First-principles data

At the r2SCAN level, Ag8Cd15Al8TaO32 [I-4] shows a shear modulus of 19 GPa and a Young's modulus of elasticity of 54 GPa. At the r2SCAN level, a (100)-oriented surface of Eu2VO4 [I4/mmm] shows a ΔE_ads of undissociated CH4 at the r²SCAN level of -0.20 eV.